Calculated properties

Task: estimate the r²SCAN+rVV10 result for the reaction [C2H5O]* + Hf(NEtMe)4 → NEtMe* + [C2H5O]Hf(NEtMe)3 (Hf(NEtMe)4 = tetrakis(ethylmethylamido)hafnium) at a full inhibitor layer of ethanol (bound by EtOH + OH* → C2H5O* + H2O; 5.9 per nm²), less one molecule per cell, on amorphous HfO2 with 6.7 OH per nm² (1.19 nm² cell) (remark: not checked against measurements; one patch of a glass that a learned potential made).
Answer: reaction energy (from the separated reactants to the adsorbed products) -0.44 eV

Q: What does HSE06-D3(BJ)//r²SCAN+rVV10 give for the reaction Ru(tmm)(CO)3 → Ru(tmm)(CO)2* + CO (Ru(tmm)(CO)3 = tricarbonyl(trimethylenemethane)ruthenium) at a full inhibitor layer of octylphosphonic acid (bound by OctPO3H2 + OH* → PC8H18O3* + H2O; 4.1 per nm²), less one molecule per cell, on amorphous SiO2 surface bearing 4.1 OH groups per nm² (1.45 nm² surface unit cell) (remark: not checked against measurements; one patch of a glass that a learned potential made; the reference layer relaxed to a lower form; the slab has a lower form)?
A: The reaction energy (from the separated reactants to the adsorbed products) is 1.73 eV.

Q: What does rev-vdW-DF2//r²SCAN+rVV10 give for the reaction Mo(cht)(CO)3 → C10H7MoO3* + H* (by C-H scission; Mo(cht)(CO)3 = tricarbonyl(cycloheptatriene)molybdenum) at a full inhibitor layer of ethanol (bound by EtOH → C2H5O* + ½ H2; 6.7 per nm²) on bare W(110) (1.48 nm² cell) (remark: not checked against measurements; a product has no bond to the surface, and might desorb; the inhibitors move aside, over an unknown barrier)?
A: The reaction energy (from the separated reactants to the adsorbed products) is 0.56 eV.

Q: What does optB88-vdW//r²SCAN+rVV10 give for the reaction Mo(PhEt)2 → MoC8H10* + C8H10* (Mo(PhEt)2 = bis(ethylbenzene)molybdenum) on bare Cu(111) (1.48 nm² cell) (remark: not checked against measurements; a structure isn't fully relaxed)?
A: The reaction energy (from the separated reactants to the adsorbed products, with the surface annealed) is -1.45 eV.